formula, space group, functional, remark, ΔE_mix vs. Cm CdZn₃Se₃Te and Cm CdHg₃Se₃Te [meV/atom]
CdZn₂HgSe₃Te, Cm, MS-B86bl, doubtful: it includes the strain energy of another functional's geometry, 4.332